{"compound": "MgNi3Be2", "space_group": "P6/mmm", "method": "DFT-r2SCAN", "magnetic moment [μB/atom]": 0.00}
{"compound": "InSe", "space_group": "Pnnm", "method": "r2SCAN+rVV10", "mean mass of the heavier carrier [mₑ]": 0.38}
{"compound": "Cs2KSbF6", "space_group": "R3", "method": "DFT-r2SCAN", "density [g/cm³]": 4.25, "cohesive energy [eV/atom]": 3.81}
{"compound": "ZrS2 (zirconium disulfide)", "space_group": "P-3m1", "method": "a calculation of effective masses (r2SCAN on HSE06+D3's structure, without spin-orbit coupling)", "mean hole mass [mₑ]": 0.65, "density-of-states mass of the electrons [mₑ]": 1.88, "electron mass in the lightest direction [mₑ]": 0.52, "electron mass in the heaviest direction [mₑ]": 1.64, "electrons' distance to the next band at their edge [eV]": 2.59, "density-of-states mass of the holes [mₑ]": 1.51}
{"compound": "ThCo2Ir3", "space_group": "P6/mmm", "method": "DFT-r2SCAN", "largest atomic moment [μB]": 1.63, "magnetisation [T]": 0.00, "size of the spin polarisation at Fermi level [%]": 0.0, "lead of parallel spins over the best other order [meV per magnetic atom]": -53}
{"compound": "chalcopyrite beryllium silicon nitride", "method": "DFT-r2SCAN", "density [g/cm³]": 3.25, "energy above competing phases [meV/atom]": -141, "cohesive energy [eV/atom]": 5.91, "experiment": "BeSiN2 (wurtzite, P63mc): density = 3.24 g/cm³ (calculated from lattice parameters, X-ray)"}
{"compound": "Ti2In5", "space_group": "Cmmm", "method": "DFT-r2SCAN", "largest atomic moment [μB]": 0.78, "magnetisation [T]": 0.00, "size of the spin polarisation at Fermi level [%]": 0.0, "lead of parallel spins over the best other order [meV per magnetic atom]": -16.9}
{"compound": "MgHfF6", "space_group": "R-3", "method": "DFT-r2SCAN", "volume [Å³/atom]": 15.0}
{"compound": "TaBe2B2", "space_group": "I4/mmm", "method": "DFT-r2SCAN", "formation energy [eV/atom]": -0.42}
{"compound": "NaLaSe2", "space_group": "R-3m", "method": "DFT-r2SCAN", "electron effective mass [m_e]": 0.65}
{"compound": "RbReO2Cl4", "space_group": "P1", "method": "the Bethe-Salpeter equation (on r2SCAN's bands)", "binding energy of the lowest singlet exciton by the Bethe-Salpeter equation [eV]": 1.593, "height of the first bright exciton above the lowest singlet [meV]": 621, "total oscillator strength of the first bright exciton [per nm³]": 0.13, "best-polarised oscillator strength of the first bright exciton [per nm³]": 0.4, "height of the lowest singlet exciton above the lowest triplet [meV]": 85.5}
{"compound": "NaAgSe", "space_group": "P4/nmm", "method": "DFT-r2SCAN", "magnetic moment [μB/atom]": 0.00}
{"compound": "LiW3O9", "space_group": "P-3m1", "method": "DFT-r2SCAN", "density [g/cm³]": 7.01, "energy above competing phases [meV/atom]": 39, "cohesive energy [eV/atom]": 6.23, "states at Fermi level [per eV per atom]": 0.13}
{"compound": "VCoB3", "space_group": "Cmcm", "method": "DFT-r2SCAN", "density [g/cm³]": 6.14, "energy above competing phases [meV/atom]": -4, "cohesive energy [eV/atom]": 6.19, "states at Fermi level [per eV per atom]": 0.34}
{"compound": "K2NiTe2", "space_group": "Immm", "method": "r2SCAN, of the electrons alone, at long wavelengths", "birefringence": 1.212, "refractive index": 2.600}
{"compound": "BeTi3N4", "space_group": "R3m", "method": "DFT-r2SCAN", "formation energy [eV/atom]": -1.68}